We ran GAM on AsTeCl (P63mc) (on the lattice of AsSeCl) and found that its calculated band gap is 0.9 eV.

We ran DD-r²SCANH on AlGaSb2O8 (P2) ((001) plane strained biaxially by -1%) and found that its calculated band gap is 5.0 eV.

We ran DD-RSH-CAM on Li7TaO6 (R3) ((11-20) biaxial strain, ε∥ = -2.25%, ε⊥ = 0) and found that its calculated band gap is 8.1 eV.

We ran DFT-HSE06 on Ba2CaBi2 (P-3m1) and found that its calculated band gap is 0.4 eV.